Within rev-vdW-DF2, CoI* → Co* + I* on Si-terminated CoSi2(111) is found to have a length of the breaking Co-I bond in the transition state of 4.16 angstrom, a magnitude of the imaginary frequency at the transition state in the rigid-slab approximation of 9 cm-1, a net atomic Bader charges summed over the adsorbate in the transition state of -0.71 e and a zero-point vibrational energy correction to the forward reaction barrier of 0.00 eV.